Computed values

tetragonal Mg2N2Sr (P4mm) by GGA-PBEsol => arithmetic mean of the Voigt and Reuss shear moduli 30.40 GPa, Young's modulus (Voigt–Reuss–Hill average) 80.64 GPa, elastic stiffness constant C11 181.5 GPa, elastic stiffness constant C12 14.18 GPa, elastic stiffness constant C13 39.55 GPa
ZrSiN2O (Cc) by MACE-MPA-0 (machine-learned potential) => arithmetic mean of the Voigt and Reuss shear moduli 38.89 GPa, Young's modulus (Voigt–Reuss–Hill average) 105.4 GPa, Poisson's ratio from the Hill-averaged bulk and shear moduli 0.355, v_L (polycrystal) 7.059 km/s, speed of sound (shear waves, polycrystal) 3.347 km/s, Θ_D (elastic) 448.4 K
orthorhombic Co2PtRh (Cmmm) by PET-OMat-S (machine-learned potential) => arithmetic mean of the Voigt and Reuss shear moduli 103.2 GPa, Young's modulus (Voigt–Reuss–Hill average) 219.2 GPa, Poisson's ratio from the Hill-averaged bulk and shear moduli 0.062, v_L (polycrystal) 4.081 km/s, speed of sound (shear waves, polycrystal) 2.789 km/s, Θ_D (elastic) 384.6 K
GaSc2InN4 (P4/mmm) by SevenNet-0 (machine-learned potential) => arithmetic mean of the Voigt and Reuss shear moduli 106.9 GPa, Young's modulus (Voigt–Reuss–Hill average) 272.7 GPa, elastic stiffness constant C11 333.1 GPa, elastic stiffness constant C12 131.5 GPa, elastic stiffness constant C13 138.7 GPa, elastic stiffness constant C33 340.2 GPa
cubic Mg2Si (Fm-3m) by PET-OMat-S (machine-learned potential) => arithmetic mean of the Voigt and Reuss shear moduli 45.83 GPa, Young's modulus (Voigt–Reuss–Hill average) 110.0 GPa, elastic stiffness constant C11 126.9 GPa, elastic stiffness constant C12 28.28 GPa, elastic stiffness constant C44 43.64 GPa, Poisson's ratio from the Hill-averaged bulk and shear moduli 0.200 [measured: shear modulus = 47.6 GPa (Voigt average from measured stiffnesses), Young's modulus = 120 GPa (antifluorite), C11 = 121 GPa (single crystal, 298 K, adiabatic), C12 = 22 GPa, C44 = 46.4 GPa (300 K), Poisson's ratio = 0.18]
monoclinic Fe3Pt5 (Pm) by EAM (force field) => arithmetic mean of the Voigt and Reuss shear moduli 62.28 GPa, Young's modulus (Voigt–Reuss–Hill average) 170.7 GPa, Poisson's ratio from the Hill-averaged bulk and shear moduli 0.370, v_L (polycrystal) 4.133 km/s, speed of sound (shear waves, polycrystal) 1.878 km/s, Θ_D (elastic) 265.1 K
CaMg2Bi2 (P-3m1), on the lattice of CaMg2Sb2 by PET-OMat-S (machine-learned potential) => arithmetic mean of the Voigt and Reuss shear moduli 22.10 GPa, Young's modulus (Voigt–Reuss–Hill average) 56.92 GPa, elastic stiffness constant C11 76.27 GPa, elastic stiffness constant C12 34.33 GPa, elastic stiffness constant C13 29.11 GPa, elastic stiffness constant C33 66.39 GPa
orthorhombic Al6Co2CuNiTi2 (Pmm2) by MACE-MPA-0 (machine-learned potential) => arithmetic mean of the Voigt and Reuss shear moduli 64.72 GPa, Young's modulus (Voigt–Reuss–Hill average) 169.3 GPa
PtSe (P42/mmc) by r²SCAN => arithmetic mean of the Voigt and Reuss shear moduli 25.24 GPa, Young's modulus (Voigt–Reuss–Hill average) 70.70 GPa, elastic stiffness constant C11 172.2 GPa, elastic stiffness constant C12 48.56 GPa, elastic stiffness constant C13 106.6 GPa
monoclinic CuFe2Ni (Cm) by PET-OMat-S (machine-learned potential) => arithmetic mean of the Voigt and Reuss shear moduli 47.17 GPa, Young's modulus (Voigt–Reuss–Hill average) 127.5 GPa, Poisson's ratio from the Hill-averaged bulk and shear moduli 0.351, v_L (polycrystal) 4.929 km/s, speed of sound (shear waves, polycrystal) 2.363 km/s, Θ_D (elastic) 350.5 K
trigonal Ga4SSe2Te (P3m1) by MACE-MPA-0+D3(BJ) (machine-learned potential) => arithmetic mean of the Voigt and Reuss shear moduli 16.87 GPa, Young's modulus (Voigt–Reuss–Hill average) 42.84 GPa, elastic stiffness constant C11 70.65 GPa, elastic stiffness constant C12 20.37 GPa, elastic stiffness constant C13 13.49 GPa, elastic stiffness constant C33 48.91 GPa
trigonal Cd6SSe5 (P3m1) by Stillinger-Weber (force field) => arithmetic mean of the Voigt and Reuss shear moduli 32.73 GPa, Young's modulus (Voigt–Reuss–Hill average) 81.88 GPa, elastic stiffness constant C11 100.3 GPa, elastic stiffness constant C12 34.09 GPa, elastic stiffness constant C13 29.84 GPa, elastic stiffness constant C33 104.6 GPa